Simulation summary

When the etch step (*Si)2(*SiF)Si• + IF5(g) → (*Si)2(*SiF)SiF + IF4(g) (the dangling bond taking F from IF5) on Si(100)-(2×1), with one F on each dimer atom (1.18 nm² cell) is calculated with transition-state theory on rev-vdW-DF2//r2SCAN+rVV10 (remark: r2SCAN+rVV10 missed its lab check on barriers; semilocal DFT tends to lower or remove radicals' barriers), the common logarithm of the reaction frequency per free site in s⁻¹ at 600 °C, gas supplied at 1 Torr is 3.7 and the log10 of the rate constant (s⁻¹) from the adsorbed state at 25 °C is 11.5. We ran transition-state theory on RPBE//r2SCAN+rVV10 on the reaction SiH2Cl2(g) + Cl* → H* + SiHCl3(g) (exchange with a surface group; the two bonds swap partners) at a surface Ge atom on Cl-terminated Ge(111) (1.25 nm² supercell) (remark: not checked against measurements) and found that its log10 of the number of barrier crossings per second per free site from the gas at 1 Torr, 300 °C is -21.5, its log10 of the number of barrier crossings per second per free site from the gas at 1 Torr, 400 °C is -18.2 and its log10 of the number of barrier crossings per second per free site from the gas at 1 Torr, 500 °C is -15.6. When the etch step (*O)2(*S)SiF + H(g) → (*O)(*S)SiF• + *OH (H• breaking the Si-O back bond, from the O side; S in place of one of the site's O neighbours) on hydroxylated α-cristobalite SiO$_2$(101) surface with a single-silanol density of 4.9 OH/nm² (1.63 nm² supercell) is calculated with transition-state theory on ωB97M-V//r2SCAN+rVV10 with a CCSD(T) cluster correction (remark: this method missed its lab check on barriers; a lower path may exist; semilocal DFT tends to lower or remove radicals' barriers), the common logarithm of the reaction frequency per free site in s⁻¹ at 25 °C, gas supplied at 1 Torr is -27.1, the common logarithm of the reaction frequency per free site in s⁻¹ at 250 °C, gas supplied at 1 Torr is -13.2 and the common logarithm of the reaction frequency per free site in s⁻¹ at 600 °C, gas supplied at 1 Torr is -5.9. When the etch step (*Si)2(*SiF)GeF + HF(g) → (*Si)(*SiF)GeF2 + *SiH (HF breaking the Ge-Si back bond) on Si$_{0.5}$Ge$_{0.5}$(100)-(2×1) with one F per dimer atom (bonded neighbors of one Ge in the initial state: F (1.74 Å), Si (2.40 Å), Si (2.41 Å), Si (2.46 Å), lateral cell area 1.22 nm²) is calculated with transition-state theory on r2SCAN+rVV10 (remark: this method missed its lab check on barriers; one random arrangement of the alloy), the common logarithm of the reaction frequency per free site in s⁻¹ at 25 °C, gas supplied at 1 Torr is -16.7, the common logarithm of the reaction frequency per free site in s⁻¹ at 250 °C, gas supplied at 1 Torr is -8.3, the common logarithm of the reaction frequency per free site in s⁻¹ at 600 °C, gas supplied at 1 Torr is -3.7, the log10 of the rate constant (s⁻¹) from the adsorbed state at 25 °C is -15.9, the log10 of the rate constant (s⁻¹) from the adsorbed state at 250 °C is -3.6 and the log10 of the rate constant (s⁻¹) from the adsorbed state at 600 °C is 2.9. We ran transition-state theory on rev-vdW-DF2//r2SCAN+rVV10 on the reaction Si2H6(g) → Si2H5* + H* (dissociative adsorption) at the two atoms of one dimer (bare Si and bare Si) on clean Si$_{0.25}$Ge$_{0.75}$(001)-(2×1) surface (2.51 nm² supercell) (remark: r2SCAN+rVV10 missed its lab check on barriers; one random arrangement of the alloy) and found that its log10 of the number of barrier crossings per second per free site from the gas at 1 Torr, 300 °C is 3.0, its log10 of the number of barrier crossings per second per free site from the gas at 1 Torr, 400 °C is 2.7, its log10 of the number of barrier crossings per second per free site from the gas at 1 Torr, 500 °C is 2.6, its log10 of the rate constant in s⁻¹ from the adsorbed state at 300 °C is 10.7, its log10 of the rate constant in s⁻¹ from the adsorbed state at 400 °C is 10.9 and its log10 of the rate constant in s⁻¹ from the adsorbed state at 500 °C is 11.1. When the reaction Si2H6(g) → Si2H5* + H* (dissociative adsorption) at the two atoms of one dimer (bare Si and bare Si) on adsorbate-free Si$_{0.75}$Ge$_{0.25}$(001)-(2×1) with its in-plane lattice constrained to that of Si (−1.0%) (2.36 nm² supercell) is calculated with transition-state theory on RPBE//r2SCAN+rVV10 (remark: r2SCAN+rVV10 missed its lab check on barriers; one random arrangement of the alloy), the log10 of the number of barrier crossings per second per free site from the gas at 1 Torr, 400 °C is -2.0, the log10 of the number of barrier crossings per second per free site from the gas at 1 Torr, 600 °C is -1.3, the log10 of the number of barrier crossings per second per free site from the gas at 1 Torr, 800 °C is -0.8 and the log10 of the number of barrier crossings per second per free site from the gas at 1 Torr, 1000 °C is -0.4. When the reaction C2H4(g) → C2H4* (addition to dangling bonds; one C atom bonds to the bare site) at a bare C atom on (111) surface of diamond covered with hydrogen except at the reaction site (H adsorbed on a neighbouring C atom, 0.88 nm² slab cell) is calculated with transition-state theory on rev-vdW-DF2//r2SCAN+rVV10 (remark: r2SCAN+rVV10 missed its lab check on barriers; a barrierless path may exist), the log10 of the number of barrier crossings per second per free site from the gas at 1 Torr, 700 °C is 1.7, the log10 of the number of barrier crossings per second per free site from the gas at 1 Torr, 900 °C is 1.9 and the log10 of the number of barrier crossings per second per free site from the gas at 1 Torr, 1100 °C is 2.1. We ran transition-state theory on RPBE//r2SCAN+rVV10 on the reaction AsH3(g) + H* → AsH2* + H2(g) (exchange with a surface group; the molecule's H atom bonds to the surface group's H atom, and the rest of the molecule stays on the surface) at a surface P atom on H:InP(001)-2×2 (one H atom per surface dimer, 1.39 nm² supercell) (remark: not checked against measurements) and found that its log10 of the number of barrier crossings per second per free site from the gas at 1 Torr, 400 °C is -9.2, its log10 of the number of barrier crossings per second per free site from the gas at 1 Torr, 550 °C is -7.1 and its log10 of the number of barrier crossings per second per free site from the gas at 1 Torr, 700 °C is -5.5. When the reaction SiCl2(g) + CH3* → CH2(SiHCl2)* (insertion in a surface bond) at a surface Si atom at a step's edge on otherwise H-terminated 4H-SiC(000$\bar{1}$) with bilayer steps (H adsorbed on a neighbouring Si atom, 2.62 nm² slab cell) is calculated with transition-state theory on rev-vdW-DF2//r2SCAN+rVV10 (remark: not checked against measurements), the log10 of the number of barrier crossings per second per free site from the gas at 1 Torr, 1100 °C is -3.8, the log10 of the number of barrier crossings per second per free site from the gas at 1 Torr, 1350 °C is -2.8, the log10 of the number of barrier crossings per second per free site from the gas at 1 Torr, 1600 °C is -2.1, the log10 of the rate constant in s⁻¹ from the adsorbed state at 1100 °C is 5.1, the log10 of the rate constant in s⁻¹ from the adsorbed state at 1350 °C is 6.3 and the log10 of the rate constant in s⁻¹ from the adsorbed state at 1600 °C is 7.1. We ran transition-state theory on rev-vdW-DF2//r2SCAN+rVV10 on the ligand transfer F* + AlCl(CH3)2 → CH3* + AlFCl(CH3), which hands CH3 to a top Li atom (originally bonded to 5 F) on LiF(100) (1.18 nm² cell) (remark: r2SCAN+rVV10 missed its lab check on barriers; a higher saddle may lie on the way; a lower path may exist; the products lie above the transition state) and found that its common logarithm of the reaction frequency per free site in s⁻¹ at 250 °C, gas supplied at 1 Torr is -11.0, its common logarithm of the reaction frequency per free site in s⁻¹ at 350 °C, gas supplied at 1 Torr is -9.4, its log10 of the rate constant (s⁻¹) from the adsorbed state at 150 °C is -13.9, its log10 of the rate constant (s⁻¹) from the adsorbed state at 250 °C is -9.1 and its log10 of the rate constant (s⁻¹) from the adsorbed state at 350 °C is -5.8. We ran transition-state theory on ωB97M-V//r2SCAN+rVV10 on the etch step *Ga + *OH + HCl(g) → *Ga-Cl + H2O(g) (HCl turning OH into H2O) on GaN(0001) (0.75 ML OH + 0.25 ML H$_2$O, occupying all Ga top sites) (1.05 nm² supercell) (remark: not checked against measurements; a higher saddle may lie on the way; other bonds change too; the polar slab has an unscreened field; the products lie above the transition state; the saddle covers only a later part of the step; the saddle may be that of another motion; the surface is metastable, as it has a lower form) and found that its common logarithm of the reaction frequency per free site in s⁻¹ at 250 °C, gas supplied at 1 Torr is 3.6, its common logarithm of the reaction frequency per free site in s⁻¹ at 600 °C, gas supplied at 1 Torr is 2.5, its log10 of the rate constant for crossing the barrier from the initial state, in s⁻¹, at 25 °C is 11.3, its log10 of the rate constant for crossing the barrier from the initial state, in s⁻¹, at 250 °C is 11.7 and its log10 of the rate constant for crossing the barrier from the initial state, in s⁻¹, at 600 °C is 12.0. We ran transition-state theory on HSE06-D3(BJ)//r2SCAN+rVV10 on the reaction Ga(CH3)3(g) + H* → Ga(CH3)2* + CH4(g) (exchange with a surface group; the molecule's C atom bonds to the surface group's H atom, and the rest of the molecule stays on the surface) at a surface N adatom on AlN (0001) growth surface, 2×2, with N adatoms and H surface coverage (1.00 nm² supercell) (remark: not checked against measurements; a higher saddle may lie on the way) and found that its log10 of the number of barrier crossings per second per free site from the gas at 1 Torr, 1100 °C is -0.8, its log10 of the number of barrier crossings per second per free site from the gas at 1 Torr, 1350 °C is -0.5, its log10 of the number of barrier crossings per second per free site from the gas at 1 Torr, 1600 °C is -0.2, its log10 of the rate constant in s⁻¹ from the adsorbed state at 1100 °C is 7.1, its log10 of the rate constant in s⁻¹ from the adsorbed state at 1350 °C is 8.0 and its log10 of the rate constant in s⁻¹ from the adsorbed state at 1600 °C is 8.6. We ran transition-state theory on HSE06-D3(BJ)//r2SCAN+rVV10 on the etch step (*N)2(*NH)SiF + FNO(g) → (*N)2SiF2 + *NH(NO) (FNO breaking the Si-N back bond (to *NH)) on β-Si$_3$N$_4$(0001) terminated with 6.0 NH$_2$/nm² and 6.0 NH/nm² (1.50 nm² supercell) (remark: r2SCAN+rVV10 missed its lab check on barriers; a lower path may exist) and found that its common logarithm of the reaction frequency per free site in s⁻¹ at 25 °C, gas supplied at 1 Torr is -22.1, its common logarithm of the reaction frequency per free site in s⁻¹ at 250 °C, gas supplied at 1 Torr is -12.6, its common logarithm of the reaction frequency per free site in s⁻¹ at 600 °C, gas supplied at 1 Torr is -7.4 and its log10 of the rate constant (s⁻¹) from the adsorbed state at 25 °C is -12.3. When the ligand transfer Cl* + Al(CH3)3 → CH3* + AlCl(CH3)2, which hands CH3 to a top Cu atom (originally bonded to 4 Cl) on (001) surface of CuCl$_2$ (1.67 nm² supercell) is calculated with transition-state theory on r2SCAN+rVV10 (remark: this method missed its lab check on barriers; a higher saddle may lie on the way; a lower magnetic state may exist; a lower path may exist; a spin crossing wasn't calculated; its electronic state is in doubt), the common logarithm of the reaction frequency per free site in s⁻¹ at 150 °C, gas supplied at 1 Torr is -5.7, the common logarithm of the reaction frequency per free site in s⁻¹ at 250 °C, gas supplied at 1 Torr is -4.5, the common logarithm of the reaction frequency per free site in s⁻¹ at 350 °C, gas supplied at 1 Torr is -3.7, the log10 of the rate constant (s⁻¹) from the adsorbed state at 150 °C is 0.8, the log10 of the rate constant (s⁻¹) from the adsorbed state at 250 °C is 2.9 and the log10 of the rate constant (s⁻¹) from the adsorbed state at 350 °C is 4.4. We ran transition-state theory on HSE06-D3(BJ)//r2SCAN+rVV10 on the etch step *Hf + *OH + HF(g) → *Hf-F + H2O(g) (HF turning OH into H2O; once the site has reacted with 1 HF) on bare amorphous HfO2 (1.19 nm² cell) (remark: not checked against measurements; one patch of a glass that a learned potential made; the products lie above the transition state) and found that its common logarithm of the reaction frequency per free site in s⁻¹ at 600 °C, gas supplied at 1 Torr is 4.3, its log10 of the rate constant (s⁻¹) from the adsorbed state at 25 °C is 10.2, its log10 of the rate constant (s⁻¹) from the adsorbed state at 250 °C is 11.2 and its log10 of the rate constant (s⁻¹) from the adsorbed state at 600 °C is 11.6. When the reaction AsH3(g) + CH3* → AsH2* + CH4(g) (exchange with a surface group; the molecule's H atom bonds to the surface group's C atom, and the rest of the molecule stays on the surface) at a surface Ga atom on otherwise clean GaAs(111)A-2×2 (H adsorbed on a neighbouring As atom, 1.66 nm² slab cell) is calculated with transition-state theory on rev-vdW-DF2//r2SCAN+rVV10 (remark: not checked against measurements), the log10 of the number of barrier crossings per second per free site from the gas at 1 Torr, 400 °C is -2.8, the log10 of the number of barrier crossings per second per free site from the gas at 1 Torr, 550 °C is -1.9, the log10 of the number of barrier crossings per second per free site from the gas at 1 Torr, 700 °C is -1.2, the log10 of the rate constant in s⁻¹ from the adsorbed state at 400 °C is 4.7, the log10 of the rate constant in s⁻¹ from the adsorbed state at 550 °C is 6.0 and the log10 of the rate constant in s⁻¹ from the adsorbed state at 700 °C is 6.9. We ran transition-state theory on RPBE//r2SCAN+rVV10 on the etch step HF(g) → F (on 1 Ir) + H (on 1 Ir) (HF breaking its H-F bond) on (111)-oriented iridium with a clean surface (1.02 nm² supercell) (remark: not checked against measurements) and found that its common logarithm of the reaction frequency per free site in s⁻¹ at 25 °C, gas supplied at 1 Torr is -8.9, its common logarithm of the reaction frequency per free site in s⁻¹ at 250 °C, gas supplied at 1 Torr is -3.8 and its common logarithm of the reaction frequency per free site in s⁻¹ at 600 °C, gas supplied at 1 Torr is -1.0. We ran transition-state theory on HSE06-D3(BJ)//r2SCAN+rVV10 on the reaction NH3(g) + CH3* → NH2* + CH4(g) (exchange with a surface group; the molecule's H atom bonds to the surface group's C atom, and the rest of the molecule stays on the surface) at a surface Ga atom on otherwise H-covered In0.25Ga0.75N(0001) (H on three top atoms in four, a neighbouring Ga bears H, 1.11 nm² cell) (remark: not checked against measurements; one random arrangement of the alloy) and found that its log10 of the number of barrier crossings per second per free site from the gas at 1 Torr, 700 °C is 3.2, its log10 of the number of barrier crossings per second per free site from the gas at 1 Torr, 900 °C is 3.1, its log10 of the number of barrier crossings per second per free site from the gas at 1 Torr, 1100 °C is 3.0, its log10 of the rate constant in s⁻¹ from the adsorbed state at 700 °C is 5.4, its log10 of the rate constant in s⁻¹ from the adsorbed state at 900 °C is 6.6 and its log10 of the rate constant in s⁻¹ from the adsorbed state at 1100 °C is 7.5. We ran transition-state theory on RPBE//r2SCAN+rVV10 on the ligand transfer F* + HI → I* + HF, which hands I to a top Zr atom (originally bonded to 6 F) on β-ZrF$_4$(100) slab (1.54 nm² supercell) (remark: r2SCAN+rVV10 missed its lab check on barriers; a lower path may exist; the products lie above the transition state) and found that its common logarithm of the reaction frequency per free site in s⁻¹ at 150 °C, gas supplied at 1 Torr is -6.7, its common logarithm of the reaction frequency per free site in s⁻¹ at 250 °C, gas supplied at 1 Torr is -5.0 and its common logarithm of the reaction frequency per free site in s⁻¹ at 350 °C, gas supplied at 1 Torr is -3.9.